Computed values

crystal & case & method & remark & thermodynamically stable charge state with E$_F$ at the valence band maximum of amorphous In$_2$O$_3$ [e] & q at E$_F$ = E$_{CBM}$ of amorphous In$_2$O$_3$ [e] \\
\hline
In vacancy decorated with 2 H atoms near the amorphous HfO$_2$/amorphous In$_2$O$_3$ interface & depth in a-In$_2$O$_3$ = 3.0 Å, relative to interface 1 & TASK & one site in one model; shallow levels aren't counted; includes a wider rearrangement of the stack & 3 & -1 \\